rutile tin(IV) oxide (P42/mnm), aluminum substitutional on tin, charge +1, spin 1, about C1 symmetry, nucleus: Sn with 6 O at 2.02 to 2.24 Å, 2.24 Å from the atom with the most spin by DFT-HSE06 (remark: the isotropic part lacks core polarization) -> smallest-magnitude principal value of the ¹¹⁹Sn hyperfine tensor 45.6 MHz, A(¹¹⁹Sn) principal value (middle in magnitude) 48.0 MHz, largest-magnitude principal value of the ¹¹⁹Sn hyperfine tensor 55.2 MHz